We ran r²SCAN on BaSi4O9 (space group P-6c2) and found that its mean atomic volume is 12 Å3/atom.
When Tb₄Zn₃Al (space group Im3̄m) is calculated with r²SCAN, the color coordinate difference a* − b* is -1.2.